Formula  Symmetry  System  Theory  Remark  Result
La3RhPt2In3(10-10) slab  P-62m, hexagonal  thickness t = 6.6 Å  PBEsol  -  average DOS within approximately ±0.2 eV of the Fermi level 0.733 states/eV per atom
Y2TiPd9  P4/mmm, tetragonal  neutral Y vacancy (V(Y)), periodic cell with 24 atoms  r²SCAN  -  average outward relaxation of the first-neighbor shell around the defect -0.052 Å; largest host-atom relaxation distance 0.171 Å
Cu2ZnSiS2Se2  C2, monoclinic  -  PBEsol  -  lattice parameter a 11.89 Å; lattice parameter b 5.339 Å; c-axis lattice parameter 5.351 Å
Au3Zn13  Amm2  neutral Au-on-Zn antisite (site 4 of 7), 32-atom cell  r²SCAN  -  average outward relaxation of the first-neighbor shell around the defect 0.033 Å; largest host-atom relaxation distance 0.103 Å
MoNi2Si3  Pmc21  -  HSE06  doubtful: it includes the strain energy of another functional's geometry  formation enthalpy -0.52 eV/atom
BaMnP2S8  P-3, trigonal  Si substitutional on P (Si(P)), 1/6 substitution  r²SCAN  -  total magnetic moment per cell 8 Bohr magnetons; largest atomic spin magnetic moment 3.156 Bohr magnetons
Y5N  R-3m, rhombohedral  -  HSE06  -  average DOS within approximately ±0.2 eV of the Fermi level 0.827 states/eV per atom
GaAl3PAs3  P3m1  neutral P-on-Ga antisite, 32-atom cell, from the pure elements  MACE-MPA-0 (machine-learned potential)  -  E_form 1.54 eV
B2 CoAl  Pm-3m  Hf substituting for Al, 12.5% Hf  PBEsol  doubtful  total magnetic moment per cell 0.872 Bohr magnetons
MgWRh6  P4/mmm, tetragonal  vanadium substitutional on W, 1/4 substitution  r²SCAN+SOC  -  average DOS within approximately ±0.4 eV of the Fermi level 0.827 states/eV per atom
YScIn2N4  P4mm  -  PBEsol  -  arithmetic mean of the Voigt and Reuss shear moduli 108.6 GPa; Young's modulus E in the Hill approximation 270.9 GPa; elastic modulus C11 328.0 GPa; elastic modulus C12 72.79 GPa; elastic modulus C13 127.1 GPa
Sc4PdAu2Ga  R-3m  Zn substituting for Ga, 1 in 4  OFR2  doubtful: it includes the strain energy of another functional's geometry  substitutional energy 0.40 eV